[Ga(C6H5O)(H2O)5]²⁺ in aqueous solution, octahedral, singlet, ligand bound by 1 phenolic O; ligand, in any protonation state: phenolate | B3LYP-D4/C-PCM with 12 explicit outer waters | mean bond length from Ga to the ligand's phenolic O: 1.930 Å | mean bond length from Ga to water: 2.023 Å | number of hydrogen bonds donated to the outer waters: 10 | number of hydrogen bonds accepted from the outer waters: 2